Calculated properties

compound & space group & case & method & remark & result & experiment \\
\hline
Pt5Ag & P4/mmm & - & r²SCAN+SOC & doubtful & average DOS within approximately ±0.2 eV of the Fermi level 1.257 states/eV per atom & - \\
Ca$_{2}$PtAu$_{3}$ & R$\bar{3}$m & - & PBEsol & - & B$_{0}$ 111 GPa & - \\
InGaN$_{2}$ & R$\bar{3}$m & at 6 GPa & PET-MAD-S 1.6 (machine-learned potential) & - & cell volume per atom 10.7 Å^3/atom & - \\
Y$_{2}$MgAl & P4/mmm & on the lattice of Y2ZnAl & r2SCAN & - & calculated E$_{gap}$ 0.00 eV & - \\
HfZr2Co3Zn3In3 & Imm2 & +1.5% biaxial strain in the (001) plane, other dimensions held & r2SCAN & without LO-TO splitting & maximum zone-center phonon frequency (no LO-TO splitting) 221 cm⁻¹ & - \\
Zr$_{3}$GeO$_{8}$ & I$\bar{4}$2m & +1% biaxial strain in the (110) plane & PBEsol & - & ε(0) 24.9 & - \\
MgLa2SiO6 & R-3 & - & r²SCAN+D3(BJ)-ATM & - & orientationally averaged electronic relative permittivity ε$_{r}$,∞ 4.359; isotropically averaged refractive index n(λ → ∞) 2.088; signed birefringence (n$_{ε}$ − n$_{ω}$) -0.017 & - \\
Ta2VC2 & R-3m & - & PBEsol & - & formation energy -0.60 eV atom⁻¹ & - \\
NaZnAsO$_{4}$ & I$\bar{4}$ & -1% uniaxial strain along [100] & r2SCAN & without LO-TO splitting & maximum zone-center phonon frequency (no LO-TO splitting) 840 cm⁻¹ & - \\
ScCo$_{2}$Zr & Fm$\bar{3}$m & - & HSE06 & without LO-TO splitting & maximum zone-center phonon frequency (no LO-TO splitting) 252 cm⁻¹ & - \\
nisbite (NiSb$_{2}$) & - & - & TM & - & formation energy -0.26 eV atom⁻¹ & formation enthalpy -74.1 kJ/mol (ε) \\
MnFe$_{2}$Hf$_{3}$Sb$_{6}$ & P$\bar{3}$1m & - & LAK & doubtful: it includes the strain energy of another functional's geometry & alloy formation enthalpy from the P$\bar{3}$m1 parent compounds MnHfSb$_{2}$ and FeHfSb$_{2}$ 144.3 meV per atom & - \\
TaNb2Ru & F-43m & on the lattice of TaV2Ru & HSE06 & - & average DOS within approximately ±0.2 eV of the Fermi level 0.439 states/eV per atom; mean Fermi velocity ⟨v$_{F}$⟩ 6.446 10⁵ m/s & - \\
RbPSe$_{3}$ & Immm & - & PBEsol & doubtful & electron effective mass m* 0.75 m₀ & - \\
Pt4Si5Ge3 & P-43m & - & r2SCAN & - & cell volume per atom 16.8 Å^3/atom & - \\
Al$_{2}$SbAs & P4/mmm & -1.2% uniaxial strain along [110] & HSE06 & - & average DOS within approximately ±0.2 eV of the Fermi level 0.378 states/eV per atom; ΔE vs. the undeformed cell 1.407 meV per atom; longitudinal stress in uniaxial tension (+) or compression (−) -1.986 GPa & - \\